Formula & Case & Functional & Remark & Hf 4f7/2 CLS relative to the substrate component [eV] \\
\hline
hydroxylated ($\bar{1}$11) face of monoclinic-phase HfO$_{2}$ bearing 2.3 terminal and 2.3 bridging OH groups per square nanometer & surface Hf atom (bonded to 6 O, and to F of the adsorbate; 1.5 Å below the adsorbate-free surface's top heavy atom) beside reacted SF4 (split into F3S (on O) and F (on Hf)), adsorbate coverage of 0.76 per nm² & HSE06 ΔSCF on r2SCAN+rVV10 geometries & its lab check passed, but had no case like this; other products may be lower; less sure for a transition metal in a compound & 0.06 \\